Q: What does r2SCAN meta-GGA give for rhombohedral Sn2Zn2Mg2Sr in R-3m?
A: The field gradient Vzz (Sr) is -0.26 ×10²¹ V/m², the field gradient's asymmetry (Sr) is 0.00, the quadrupole coupling size (Sr) is 1.90 MHz, the highest NQR line (Sr) is 0.317 MHz, the field gradient Vzz (Mg) is 0.14 ×10²¹ V/m² and the field gradient's asymmetry (Mg) is 0.00.